Q: What does r2SCAN ΔSCF give for Cl on O's site next to Sr on Zr's site in monoclinic ZrO2 in P21/c (charge -1, on the O site with 3 Zr at 2.05 to 2.16 Å, atom: Sr with 6 O at 2.29 to 2.51 Å and 1 Cl at 2.75 Å, part of the defect) (remark: such values missed their lab check, which had only other elements)?
A: The Sr 3d core-level binding energy shift relative to substitutional Sr on the Zr site in charge state -2 is 0.51 eV, the initial-state Sr 3d binding-energy shift with respect to the Sr_Zr defect with charge -2 is 0.52 eV and the Sr 3d XPS shift due to final-state effects (referenced to strontium substituting for zirconium in the -2 charge state) is -0.01 eV.